Calculated properties

We ran HSE06 on Pb2ThF8 (P4/mmm) and found that its ΔHf is -3.09 eV atom⁻¹.

When Na₂TiS₃ (C2/m) is calculated with PBE, the ΔHf is -1.28 eV atom⁻¹.